| Crystal | Symmetry | System | Functional | Remark | Isotropic ¹¹⁹Sn hyperfine coupling constant A_iso [MHz] | Axial component b of the tin-119 hyperfine tensor (A∥ = A_iso + 2b) [MHz] |
|---|---|---|---|---|---|---|
| rutile SnO2 | P42/mnm | Ni on Sn's site, charge -2, spin 1, about D2h symmetry, nucleus: Sn with 6 O at 2.01 to 2.10 Å, 3.14 Å from the atom with the most spin, mean of 2 alike | r²SCAN on HSE06 geometries | the isotropic part lacks core polarization | 52.3 | 1.20 |